Calculated properties

Task: estimate the HSE06+D3 result for germyl chloride (Cmc2₁) (at 1 GPa).
Answer: mean atomic volume 15.1 Å^3/atom

Q: What does PBEsol+SOC give for Ag₄CuIn (F4̄3m)?
A: The mean density of states in a window of roughly ±0.2 eV centred on E_F is 0.338 states/eV per atom.